Formula & System & Functional & Remark & Zn 1s XPS binding energy shift (initial-state approximation) referenced to the mean of all Zn sites in the defect-free film [eV] & Zn 1s binding energy shift without final-state effects, relative to the same atom in the absence of the defect [eV] \\
\hline
amorphous InGaZnO$_{4}$ & Zn atom (bonded to 4 O; 1.74 Å from the defect) at an O vacancy (charge 0; the missing O was bonded to 2 In and 1 Zn; nearest metals Zn at 1.7 Å, In at 1.8 Å, In at 2.2 Å, Zn at 2.7 Å and Zn at 3.1 Å) & DFT (r2SCAN) & not checked against measurements; a learned potential made the glass; with the core hole its sign may differ & 0.42 & 0.66 \\